Ca4P2O in I4/mmm, +0.75% biaxial strain in the (110) plane by HSE06@PBE => calculated E_g^dir 2.440 eV